Crystal, Symmetry, Theory, Compression modulus [GPa]
Co3 Ge3 Ir1 Sb6 Te3, R-3, DFT (r2SCAN), 91
SrC3Br, P-3m1, DFT (r2SCAN), 49
Mo7 N8, P2/m, DFT (r2SCAN), 310
B3 Bi1 C3 Lu2 Pt1, R3, DFT (r2SCAN), 119
Al5 Au3 Lu2, Cmc21, DFT (r2SCAN), 111
CaPb5, P4/mmm, DFT (r2SCAN), 43
alpha-SrCN2, Pnma, DFT (r2SCAN), 57
N5 Ti1 V1 Zn3, P21, DFT (r2SCAN), 170
N1 Ta1 Zr1, P4/nmm, DFT (r2SCAN), 225
Er1 I1 O1, P4/nmm, r2SCAN+rVV10, 40
Be4 Cu1 F1 O4, P3m1, r2SCAN+U, 188
Pt2US4, I41/a, DFT (r2SCAN), 104
K2 Pr1 S4 Sb1, C2, DFT (r2SCAN), 36
Hf1 O1 S1, Pnma, r2SCAN+rVV10, 121
Al2 Ba1 Ge2, I4/mmm, DFT (r2SCAN), 51
Ca3 Ge1 Mg6 Si3 Sn1, P4mm, DFT (r2SCAN), 52